First-principles data

harmonic transition-state theory on r²SCAN+rVV10//rev-vdW-DF2 predicts that scission of surface-bound CH2C into surface-bound CH2 and a carbon adatom on Mo(111) (remark: the same calculation in rev-vdW-DF2 missed its lab check on barriers) has a log10(kf/s⁻¹) at 200 °C of 4.5, a log10(kf/s⁻¹) at 300 °C of 6.0, a log10(kf/s⁻¹) at 400 °C of 7.1 and a log10 of the reverse reaction rate per site in s⁻¹ at unit coverages and 300 °C of 7.0.
harmonic transition-state theory on r²SCAN+rVV10//rev-vdW-DF2 gives the reaction Ru(C2H5)Cp(CO)2* → Ru(C2H4)Cp(CO)2* + H* on Ru(0001) (remark: the same calculation in rev-vdW-DF2 missed its lab check on barriers) a log10(kf/s⁻¹) at 200 °C of 6.9, a log10(kf/s⁻¹) at 300 °C of 8.0, a log10(kf/s⁻¹) at 400 °C of 8.7, a log10 of the reverse reaction rate per site in s⁻¹ at unit coverages and 300 °C of -8.1 and a log10 of the reaction probability per gas-surface collision at 300 °C of 0.0.